LDA predicts that intermetallic Mg2Ag3In3 (space group #187) ((0001) in-plane biaxial strain of +2.4%, no out-of-plane cell relaxation) has a density of states within about 0.2 eV of the Fermi level of 0.283 states/eV per atom, an energy relative to the unstrained cell of 10.56 meV/atom and a mean in-plane stress, positive in tension of 3.438 GPa.

PBEsol gives Sc6NiTe2 (space group P-62m) a density of states within about 0.2 eV of the Fermi level of 1.276 states/eV per atom.

PBEsol predicts that purple gold (AuAl2) (pressure: 16 GPa) has a density of states within about 0.2 eV of the Fermi level of 0.285 states/eV per atom and a mean Fermi velocity of 10.99 10⁵ m/s.

AM05 predicts that MnNbP2 (manganese niobium phosphide) (space group #164) (pressure: 3 GPa) has a density of states within about 0.2 eV of the Fermi level of 0.559 states/eV per atom, a mean Fermi velocity of 3.284 10⁵ m/s, a spin polarisation near the Fermi level of -2.56 % and a largest spin moment on one atom of 1.639 μB.